With r²SCAN, we obtain for CaPd12Sn3 (P4/mmm) a mean atomic volume of 16.3 Å^3/atom.